Computed values

At the PBE level, MnZrO3 in R-3 (+0.8% uniaxial strain along [1-100]) shows a net magnetization of 0.0 Bohr magnetons per atom.
At the PBE+U level, rhombohedral Cu₂V₃NbO₈ in No. 166 shows a net magnetization of 0.0 Bohr magnetons per atom.
According to r2SCAN, MnSb in P63/mmc (started as P63/mmc) has a net magnetization of 1.7 Bohr magnetons per atom. Measurements on it find a saturation moment per atom of 1.75 μB.
At the PW91 level, rhombohedral NiCdTi₂O₆ in No. 146 shows a net magnetization of 0.2 Bohr magnetons per atom.
According to BLYP, tetragonal Ca₂CdNiO₆ in No. 123 (on the lattice of Ca2CuNiO6) has a net magnetization of 0.1 Bohr magnetons per atom.
At the PBE level, orthorhombic HfFeAl in No. 38 shows a net magnetization of 0.4 Bohr magnetons per atom.
According to PBEsol, hexagonal GdCrGe₃ in No. 194 has a net magnetization of 1.6 Bohr magnetons per atom.
At the r2SCAN level, cubic lanthanum manganite in No. 221 (at 12 GPa) shows a net magnetization of 0.8 Bohr magnetons per atom.
According to r2SCAN, monoclinic Y₂MnVO₆ in No. 14 has a net magnetization of 0.6 Bohr magnetons per atom.
At the LDA (VWN) level, FePtNi2 in P2/m shows a net magnetization of 1.1 Bohr magnetons per atom.
According to r2SCAN, rhombohedral Ni₂H in No. 166 (spins ferromagnetic) has a net magnetization of 0.3 Bohr magnetons per atom.
According to PBE, tetragonal VNbO₄ in No. 109 has a net magnetization of 0.3 Bohr magnetons per atom.
According to PBEsol, monoclinic RuIrCo₂ in No. 12 (-1.6% uniaxial strain along [010]) has a net magnetization of 0.6 Bohr magnetons per atom.
According to revPBE, tetragonal cobalt monoxide in No. 131 (on the lattice of PdO) has a net magnetization of 1.2 Bohr magnetons per atom.
At the PBE+D3(BJ) level, trigonal vanadium diselenide in No. 164 (+2.25% biaxial strain in the (0001) plane, other dimensions held) shows a net magnetization of 0.0 Bohr magnetons per atom.
At the PBEsol level, hexagonal TaMn₂ in No. 194 (-3% biaxial strain in the (10-10) plane) (remark: doubtful) shows a net magnetization of 0.0 Bohr magnetons per atom.